Computed values

We ran HSE06 hybrid DFT on VMoO5 in P4/nmm (remark: the magnetic order is undecided) and found that its net magnetic moment μ is 0.00 Bohr magnetons per atom. We ran r2SCAN+rVV10 on CsGa₅Te₈ in I4̄m2, #119 and found that its E_f is -0.52 eV/atom.